First-principles data

When a surface Al atom (bonded to 3 O, and to Cl of the adsorbate; 0.6 Å above the adsorbate-free surface's top heavy atom; one of 3 alike) beside reacted PCl3 (split into P (on O) and 3 × Cl (on Al)) on bare, unpassivated (0001) surface of the α polymorph of Al2O3 (coverage 0.73 per nm²) is calculated with HSE06 ΔSCF on r²SCAN+rVV10 geometries (remark: its lab check passed, but had no case like this; its calibration, in a metal, may not carry over; other products may be lower), the Al 2p3/2 BE (vs. E_vac of the adsorbate-free surface, one-point calibration to experiment) is 78.73 eV.
When a surface Al atom (bonded to 6 Ru and 3 Al, and to Cl of the adsorbate; level with the adsorbate-free surface's top heavy atom) beside reacted HfCl4 (split into Cl3Hf (on Al and Ru) and Cl (on Al and Ru)) on clean RuAl(110) (coverage 1.00 per nm²) is calculated with RPBE ΔSCF on r²SCAN+rVV10 geometries (remark: its lab check passed, but had no case like this; its calibration, in a metal, may not carry over; other products may be lower), the binding energy Eb of the aluminum 2p3/2 level with respect to the Fermi energy after calibration to one experimental line is 72.48 eV.
We ran r²SCAN ΔSCF on r²SCAN+rVV10 geometries on a surface Al atom (bonded to 3 N, and to F of the adsorbate; 0.1 Å above the adsorbate-free surface's top heavy atom) beside reacted CF2 (split into CF (on Al and N) and F (on Al)) on clean AlN(10-10) (coverage 1.08 per nm²) (remark: its lab check passed, but had no case like this; its calibration, in a metal, may not carry over; other products may be lower) and found that its Al 2p3/2 BE (vs. E_vac of the adsorbate-free surface, one-point calibration to experiment) is 78.40 eV.
We ran r²SCAN ΔSCF on r²SCAN+rVV10 geometries on a surface Al atom (bonded to 7 Al, and to O and Mo of the adsorbate; 0.1 Å below the adsorbate-free surface's top heavy atom; one of 2 alike) beside reacted MoO2Cl2 (split into ClMo (on Al), 2 × O (on Al) and Cl (on Al)) on bare Al(111) (coverage 0.91 per nm²) (remark: its lab check passed, but had no case like this; other products may be lower) and found that its binding energy Eb of the aluminum 2p3/2 level with respect to the Fermi energy after calibration to one experimental line is 72.57 eV, its Al 2p3/2 binding energy shift relative to the substrate peak is -0.08 eV, its Al 2p3/2 BE shift from the substrate line (initial-state part only) is -0.27 eV and its final-state component of the Al 2p3/2 CLS (referenced to the substrate line) is 0.19 eV.
When a surface Al atom (bonded to 6 Ni and 4 Al, and to Cl of the adsorbate; level with the adsorbate-free surface's top heavy atom; one of 2 alike) beside reacted SiH3Cl (split into SiH3 (on Ni) and Cl (on Al and Ni)) on clean NiAl(110) (coverage 1.08 per nm²) is calculated with r²SCAN ΔSCF on r²SCAN+rVV10 geometries (remark: its lab check passed, but had no case like this; its calibration, in a metal, may not carry over; other products may be lower), the binding energy Eb of the aluminum 2p3/2 level with respect to the Fermi energy after calibration to one experimental line is 72.74 eV.